Compound & Space group & Case & Theory & Remark & Result \\
\hline
(111) surface of silicon with every outermost atom terminated by a single hydrogen atom & - & etch step (*Si)GeHF2 + HF(g) + H2O(g) → *SiH + GeHF3(g) + H2O(g) (HF breaking the last Ge-Si back bond, with H2O as the proton's relay), simulation box with 1.15 nm² in-plane area & r²SCAN+rVV10 & this method missed its lab check on barriers & activation energy from the adsorbed state 1.72 eV; E$_{TS}$ (relative to separated reactants) 0.73 eV; reverse barrier from the adsorbed products 1.23 eV \\
perovskite SrTiO3 with 1 Al for Ti and 1 interstitial H in 4 formula units & - & lowest arrangement found, stress-free, space group P1, pseudocubic axes a ≤ b ≤ c & r²SCAN+rVV10 & not checked against measurements; the cell is polar, so this may be a frozen ferroelectric's response; omits the quantum motion that keeps real SrTiO3 non-polar; includes local shifts around the defects & P$_{ion}$ (formal charges) 13.8 μC cm⁻² \\
gas-phase dissociative electron attachment e⁻ + Al(vinyl)Cl → Al(vinyl) + Cl⁻ & - & - & PBE0-D3(BJ)//ωB97X-D3(BJ) & not checked against measurements & 0 K thermochemical limit for the reaction 0.17 eV \\
gas-phase dissociative ionization e⁻ + ZrCl2(NEt2) → ZrCl2⁺ + NEt2 + 2 e⁻ & - & - & B2GP-PLYP-D3(BJ)//ωB97X-D3(BJ) & not checked against measurements & 0 K thermochemical limit for the reaction 11.47 eV \\
gas-phase dissociation GaMe → Ga + CH3 & - & - & B2GP-PLYP-D3(BJ)//ωB97X-D3(BJ) & not checked against measurements & 0 K bond dissociation energy 2.63 eV \\
polar orthorhombic (Pca21) Hf0.5Zr0.5O2 with S on 3.12% of the anion sites & - & stress-free, one quasi-random Hf16Zr16O62S2 cell, single domain, axis 1 the long one and 3 along the polarization as counted from fluorite & HSE06 & not checked against measurements & piezoelectric coefficient e$_{33}$ -1.42 C m⁻²; piezoelectric coefficient e$_{31}$ -1.73 C m⁻²; piezoelectric coefficient e$_{32}$ -1.64 C m⁻²; piezoelectric coefficient e$_{15}$ -0.28 C m⁻²; piezoelectric coefficient e$_{24}$ 0.62 C m⁻² \\
BCl$_2$(ads) → BCl(ads) + Cl(ads) on the Cu(111) surface & - & - & optB88-vdW//rev-vdW-DF2 & not checked against measurements & energy change of the surface reaction, each species adsorbed on its own -0.38 eV \\
pair of neutral N and Tc atoms in vacuum & - & lowest-energy spin-unrestricted solution found & scalar-relativistic Hartree-Fock & unlike r2SCAN's & net number of unpaired electrons at 0.2 Å 2; net number of unpaired electrons at 0.7 Å 2; net number of unpaired electrons at 0.8 Å 2; net number of unpaired electrons at 0.9 Å 2 \\
CaF2-type NiSi$_2$ & - & point defect V$_{\mathrm{Si}}$ & PBEsol & not checked against measurements & hydrostatic strain-induced shift in formation energy at ΔV/V = -1.5% -132 meV; hydrostatic strain-induced shift in formation energy at ΔV/V = +1.5% 121 meV; ΔE$_f$ at -2% biaxial strain in the (001) plane -60 meV; ΔE$_f$ at +2% biaxial strain in the (001) plane 155 meV; change in defect formation energy at -1% strain under uniaxial stress along [100] -7 meV; change in defect formation energy at +1% strain under uniaxial stress along [100] 21 meV \\
pair of neutral Be and Zr atoms in vacuum & - & lowest-energy state found, classical scattering from the repulsive branch, as a function of c.m. collision energy & scalar-relativistic CCSD(T) & not checked against measurements & σ$_{MT}$(E = 100 eV) 2.27 Å²; σ$_{MT}$(E = 300 eV) 1.21 Å²; σ$_{MT}$(E = 1000 eV) 0.526 Å²; σ$_{MT}$(E = 3000 eV) 0.208 Å² \\
am-Ga$_2$O$_3$ & - & O atom (bonded to 3 Ga; 2.55 Å from the defect) at an O vacancy holding one H (charge -1; as H on metal; the missing O was bonded to 3 Ga; nearest metals Ga at 1.6 Å, Ga at 1.6 Å, Ga at 2.1 Å, Ga at 3.3 Å and Ga at 3.4 Å) & r2SCAN & not checked against measurements; a learned potential made the glass; metals trap two of the electrons, and in HSE06 such forms are almost never as stable as charge +1; without the cell's charged background, about 0.2 eV higher per unit of positive charge; with the core hole its sign may differ & O 1s binding energy shift in the initial-state approximation, relative to the O mean in the pristine film -0.64 eV; initial-state contribution to the O 1s binding energy shift, referenced to the same atom with no defect present -0.22 eV \\
amorphous multicomponent oxide with In, Ga and Zn cations in a mole ratio of 1:3:6 & - & Zn atom (neighbours O at 1.94, 1.96, 1.99 and 2.03 Å; H at 1.81 Å; nearest metal Zn at 2.84 Å; 1.81 Å from the defect) at interstitial H (charge 0; as H on metal; nearest metals Zn at 1.8 Å, Zn at 2.4 Å, Ga at 2.7 Å, Ga at 2.8 Å and In at 3.3 Å) & LAK on r²SCAN geometries & a learned potential made the glass; the structure isn't a minimum in HSE06; the isotropic part lacks core polarization; this form is never the stable one in HSE06 & isotropic value of the ⁶⁷Zn hyperfine A tensor -54.2 MHz; ⁶⁷Zn hyperfine principal value (smallest in magnitude) -40.8 MHz; ⁶⁷Zn hyperfine tensor eigenvalue of second-largest magnitude -50.3 MHz; ⁶⁷Zn hyperfine tensor eigenvalue of greatest magnitude -71.7 MHz \\
SiC & P6$_3$mc & four-layer cubic inclusion on (0001), two-interface total & PBEsol on r²SCAN geometries & not checked against measurements & fault energy per unit area -43.8 mJ/m² \\
CHC adsorbed on Ir(111) & - & - & optB88-vdW//rev-vdW-DF2 & the same calculation in rev-vdW-DF2 missed its lab check & energy of formation from CH$_4$(g) and H$_2$(g) 2.62 eV \\
gas-phase reaction Ga(iPr)3 + HF → Ga(iPr)2F + C3H8 & - & - & transition-state theory on PBE0-D3(BJ) & not checked against measurements; the barrier from the reactants' complex may be much higher & decadic logarithm of the rate per molecule (s⁻¹) at T = 200 °C with 100 Pa of the co-reactant 2.2; decadic logarithm of the rate per molecule (s⁻¹) at T = 300 °C with 100 Pa of the co-reactant 2.4; decadic logarithm of the rate per molecule (s⁻¹) at T = 400 °C with 100 Pa of the co-reactant 2.5 \\
surface reaction SiH$_3$CH$_3$_ad → SiH$_2$CH$_3$_ad + H_ad on Si-terminated MoSi$_2$(112) (tetragonal phase) in the presence of 14.5 coadsorbed F per nm² & - & slab area 1.24 × 10⁻¹⁴ cm² per cell & r²SCAN+rVV10//rev-vdW-DF2 & not checked against measurements; the surface itself rearranges; the layer has a lower arrangement that the search missed; may include a further rebuilding of the surface & energy change of the surface reaction, each species adsorbed on its own -0.10 eV \\
electron-impact ion-pair formation from gas-phase Pt(CO)$_3$(NH$_3$) producing Pt(CO)$_3$⁻ and NH$_3$⁺ & - & - & PBE0-D3(BJ)//ωB97X-D3(BJ) & not checked against measurements & 0 K thermochemical limit for the reaction 8.84 eV \\
gas-phase reaction TeMe(SMe) → TeMe + SMe & - & - & CCSD(T)//PBE0-D3(BJ) & not checked against measurements; spin-orbit coupling is treated only roughly & DH_298 (bond dissociation enthalpy) 207.0 kJ/mol \\
Al(C$_2$H$_5$)Br$_2$(ads) → Al(C$_2$H$_5$)Br(ads) + Br(ads) on Al-terminated Al$_3$Ta(110) & - & - & rev-vdW-DF2 & this method missed its lab check; no saddle was found on the path; the top lies below the separated reactants or products & energy barrier of the proposed pathway from the adsorbed reactant 0.27 eV; energy of the highest point on the proposed path relative to the gas-phase reactant -1.88 eV \\
gaseous ClF & - & name: chlorine monofluoride & binary-encounter-Bethe (BEB) theory on Hartree-Fock orbitals with an ωB97M-V threshold & not checked against measurements & total electron-impact ionization cross section at the peak 4.04 Å²; incident electron energy at maximum ionization cross section 90 eV \\
ferroelectric LiNbO$_3$ & - & point defect Ru$_{\mathrm{Li}}$ & DD-RSH-CAM & this charge state isn't settled & d$_{min}$(Ru–O), q = +4 1.91 Å; off-center distance of the Ru dopant, charge state +4 0.21 Å; d$_{min}$(Ru–O), q = +3 1.93 Å; off-center distance of the Ru dopant, charge state +3 0.24 Å; d$_{min}$(Ru–O), q = +2 2.00 Å; off-center distance of the Ru dopant, charge state +2 0.27 Å \\
wurtzite CoO(0001) with 5.7 bridging OH per nm² (a model of cobalt's native oxide) versus methylated amorphous SiO2 (a model of SiOCH), with 2.8 Si-CH3 and 1.4 OH per nm² & - & initial uptake of bis(ethylcyclopentadienyl)ruthenium after the inhibitor acetic acid (100 Pa; a full layer wherever it stays), precursor at 10 Pa & transition-state theory on rev-vdW-DF2//r²SCAN+rVV10 (no better than guessing on published processes) & this method missed its lab check on sticking probabilities; first steps on ideal surfaces, not a film's selectivity; one patch of a glass that a learned potential made; the limits are for a further step that takes 1 s or no time; the slab may have a lower form; this approach missed its lab check on selectivity; this method nearly closes the oxide's gap; uptake on oxidised Co is rough & lower end of the estimated range of log10 of the oxidised Co versus SiOCH uptake-rate ratio at 150 °C -12.1; lower end of the estimated range of log10 of the oxidised Co versus SiOCH uptake-rate ratio at 250 °C -13.3; lower end of the estimated range of log10 of the oxidised Co versus SiOCH uptake-rate ratio at 350 °C -14.1; log10(r$_{ox}$-Co/r_SiOCH) upper bound (150 °C) -0.2; log10(r$_{ox}$-Co/r_SiOCH) upper bound (250 °C) -1.2; log10(r$_{ox}$-Co/r_SiOCH) upper bound (350 °C) -1.8 \\
InGaZnO$_4$ in a low-density amorphous state at 5.53 g/cm³ & - & 13 non-hydroxyl O atoms (those within 4 Å of the defect) at interstitial H (charge -1; as a hydroxyl; nearest metals Zn at 2.4 Å, Zn at 2.5 Å, Zn at 2.6 Å, In at 3.3 Å and Ga at 3.4 Å) & r2SCAN & not checked against measurements; a learned potential made the glass; it may ionize in a larger cell; metals trap two of the electrons, and in HSE06 such forms are almost never as stable as charge +1; includes a lasting rearrangement of the glass; without the cell's charged background, about 0.2 eV higher per unit of positive charge & average initial-state O 1s core-level binding energy shift relative to the same atoms in the defect-free structure -0.28 eV \\
the reaction Ru(CO)2* → Ru(CO)* + CO* on Ru(0001) precovered with 11.8 O per nm² & - & 1.02 nm² cell & harmonic transition-state theory on optB88-vdW//rev-vdW-DF2 & the same calculation in rev-vdW-DF2 missed its lab check on clean surfaces' barriers; the barrier may be too high, as the path starts above the reactants' lowest state; the saddle has no imaginary mode on a rigid slab; the barrier may be too low, as DFT didn't follow the whole path & log10 of the forward rate constant in s⁻¹ at 200 °C 3.2; log10 of the forward rate constant in s⁻¹ at 300 °C 4.8; log10 of the forward rate constant in s⁻¹ at 400 °C 6.0; log₁₀(k_−1/s⁻¹), reverse step, per site with θ = 1 for each reacting adsorbate, T = 300 °C 3.4 \\
CCCHCHCC(a) → CCHCHCC(a) + C(a) on the molybdenum (110) surface & - & - & rev-vdW-DF2 & not checked against measurements & energy change of the surface reaction, each species adsorbed on its own -0.12 eV \\
Ru adatom on single-layer 1T-SnS$_2$ & - & - & HSE06//r²SCAN+rVV10 & the same calculation in r2SCAN+rVV10 missed its lab check on barriers; functionals disagree on its spin & minimum activation energy for surface diffusion by hopping 2.244 eV \\
LaAlO$_3$ crystallized in a perovskite lattice & - & (111) film, -2% epitaxial strain, C2/m structure, pseudocubic cell with a ≤ b ≤ c & LDA & not checked against measurements & a 3.704 Å; b lattice parameter 3.717 Å; lattice parameter c 3.718 Å; volume per formula unit 51.16 Å³; mean metal–anion–metal bridging angle between octahedra 170.2 degrees; maximum deviation of the cell angles from 90° 1.4 degrees \\
HBr/a-Al$_2$O$_3$ with 7.2 surface OH groups per nm² & - & coverage 0.90 per nm², reacted: split into Br (unbound) and H (on O), 1 Br-H bond opened & ωB97M-V//r²SCAN+rVV10 & not checked against measurements; one small patch, and a learned potential made the glass; the surface is metastable, as it has a lower form; other products may be lower & adsorption energy of the reacted state relative to the gas-phase molecule (negative if exothermic) -1.44 eV \\
pair of neutral B and V atoms in vacuum & - & lowest electronic state located, positive if the negative end points away from V & scalar-relativistic r²SCAN & - & permanent dipole moment (PDM) at R = 0.35 Å 2.04 D; permanent dipole moment (PDM) at R = 0.4 Å 1.71 D; permanent dipole moment (PDM) at R = 0.45 Å 1.47 D; permanent dipole moment (PDM) at R = 0.5 Å 1.44 D; permanent dipole moment (PDM) at R = 0.6 Å 1.81 D; permanent dipole moment (PDM) at R = 0.7 Å 2.42 D \\
La/Ta co-substituted Pca2₁ Hf$_{0.5}$Zr$_{0.5}$O$_2$ (La on 12.5% of cation sites, Ta on 12.5% of cation sites) & - & at zero stress, single quasirandom Hf$_{12}$Zr$_{12}$La$_4$Ta$_4$O$_{64}$ supercell without domain walls, tensor axes: 1 long axis, 3 along P (P = 0 in fluorite) & LDA & not checked against measurements & effective thin-film piezoelectric constant d33,f, clamped in plane, along c -6.48 pm/V \\
Ru/Nb(2 ML)/Ta(110) (single adatom, pseudomorphic film) & - & - & r²SCAN+rVV10 & this method missed its lab check on metal adatoms; the added element's arrangement is assumed & atomic adsorption energy with respect to the isolated atom (negative means binding) -6.201 eV \\
interstitial-type O defect near the boundary of non-crystalline SiO$_2$ on non-crystalline InGaZnO$_4$ & - & 3.0 Å into the amorphous InGaZnO4 from interface 2, bonded to 1 In + 1 O at charge +1, bonded to 3 In at charge -2, Fermi level at the VBM of amorphous InGaZnO4, against O2 molecules & r2SCAN & one site in one model; includes a wider rearrangement of the stack; not checked against measurements & E^f (q = +1) -0.17 eV; E^f (q = 0) 0.31 eV \\